First-principles data

[SevenNet-l3i5 (machine-learned potential)] Zr3TaIn2C2 (P3m1): wavenumber of the lowest-lying optical phonon at the Brillouin zone centre (negative if imaginary) = 45.47 cm-1
[r2SCAN+rVV10] HfPtS3Te (P3m1, trigonal), +4.5% strain along [0001], no Poisson relaxation: median of the energy distribution of optical transitions = 3.125 eV, energy relative to the unstrained structure = 3.422 meV per atom, uniaxial stress (+ tensile, − compressive) = 1.030 GPa